1. VSnS4 (P2/c, monoclinic), two-dimensional (2D) nanosheet, layer count 2: HSE06+D3(BJ) theoretical band-gap energy 1.3 eV
2. Cd2SnSiAs4 (I-4, tetragonal): B3LYP theoretical maximum gap around the Fermi energy 0.983 eV, theoretical occupied-unoccupied gap 0.983 eV
3. SrMg3Ag2 (P6/mmm, hexagonal), neutral N in an interstitial position, pure-element reservoirs, 36-atom supercell: r²SCAN+SOC (remark: doubtful: it includes the strain energy of another functional's geometry) energy of formation -0.9 eV
4. Ti3V3C5N (P4/mmm, tetragonal), neutral vacant C site (site 1 of 3), pure-element reservoirs, 48-atom supercell: DFT-r2SCAN (remark: doubtful) energy of formation 0.4 eV
5. TaSn3S6Se2 (Pm, monoclinic), two-dimensional (2D) nanosheet, layer count 2: HSE06+D3(BJ) (remark: doubtful) work function φ 5.4 eV
6. Ga2PAs, (110) surface slab, ca. 10 Å thick: HISS theoretical band-gap energy 1.4 eV
7. HgTeSe2 (C2/m), sheet, 1 layer: evGW0@r²SCAN theoretical minimum vertical band gap 3.388 eV
8. Pb2SSe (P4/mmm), neutral Se-on-S antisite, 32-atom cell, from the pure elements: DFT-PBEsol energy of formation 0.0 eV